Q: What does r2SCAN give for TiVMn2 [P4/mmm]?
A: The average interband contribution to Im(ε) in the 800–2500 nm range is 34.

Q: What does r2SCAN give for tetragonal Ru2Ta2Y [I4/mmm]?
A: The average volume of yttrium atoms by Bader partitioning is 16.2 Å^3, the average volume of tantalum atoms by Bader partitioning is 16.9 Å^3 and the average volume of ruthenium atoms by Bader partitioning is 25.1 Å^3.

Task: estimate the r²SCAN+U result for Rb2CdPu3O12 [P-1].
Answer: E_form -2.24 eV per atom

Task: estimate the r2SCAN result for cotunnite-type BaH2.
Answer: hydrostatic pressure coefficient of the energy gap -55.4 meV/GPa, calculated volumetric deformation potential of the energy gap 1.70 eV, calculated logarithmic volume derivative of the minimum direct bandgap 0.88 eV and bulk modulus of elasticity 30.7 GPa

Task: estimate the r2SCAN result for orthorhombic Al2ZnMg8 [Immm].
Answer: elastic constant C44 23.1 GPa, elastic constant C55 13.4 GPa and elastic constant C66 33.8 GPa

Task: estimate the r²SCAN+rVV10 result for C10H5BrF6O3S [P-1].
Answer: distance to the convex hull 299 meV per atom, E_coh 4.81 eV per atom and density 2.16 g/cm3

Task: estimate the r2SCAN result for orthorhombic In3Au2Ba3 [Cmcm].
Answer: Fermi-level density of states g(E_F) in the presence of SOC 0.64 per eV per atom

Q: What does r2SCAN give for UAuSb2 [P4/nmm] (remark: One compound that might be among its lowest competing phases, UAu6 (structure by analogy, space group C2/c, with 14 atoms in its primitive cell), went uncalculated, so the energy above the hull may be too low)?
A: The distance to the convex hull is 0.0 meV per atom.

Task: estimate the r2SCAN result for tetragonal VCu2Ge [P4/mmm].
Answer: normalized volume derivative of the magnetic moment, (V/M)(dM/dV) 4.82 and bulk modulus of elasticity 133 GPa

Q: What does r²SCAN shifted to the HSE06 gap give for hexagonal AlZnLa3S7 [P63]?
A: The photon energy at which the direct absorption coefficient reaches 1 μm⁻¹ is 3.60 eV, the calculated absorption edge offset above E_g is 0.29 eV, the photon energy at which the direct absorption coefficient reaches 10 μm⁻¹ is 4.04 eV, the linear absorption coefficient (direct transitions, 589 nm) is 0.00 per μm and the ideal solar cell efficiency for a 0.5 μm thick absorber with direct absorption only is 0.8 %.

Q: What does r2SCAN give for monoclinic Sn3In7 [C2/m]?
A: The Fermi-level density of states g(E_F) in the presence of SOC is 0.42 per eV per atom.

Q: What does r2SCAN give for trigonal Be8Ru3Ti [P3m1]?
A: The Ti-3d N(E_F) per eV per Ti atom is 0.58 and the Ru-4d N(E_F) per eV per Ru atom is 0.95.